Simulation summary

We ran r2SCAN+rVV10 on a top Ni atom (originally bonded to 5 Cl) carrying 1 Me2amd (the surface has 1 Cl fewer; Me2amd = N,N'-dimethylacetamidinate) on NiCl2(10-14) (1.44 nm² cell) and found that its Bader atomic charge of Ni is 1.12 e, its total net charge on the ligands (Bader) is -0.37 e, its outward displacement of the Ni atom is 0.32 Å, its bond length from the Ni atom to its nearest bonded surface atom is 2.41 Å and its number of bonds anchoring the nickel atom to the surface that remain is 4.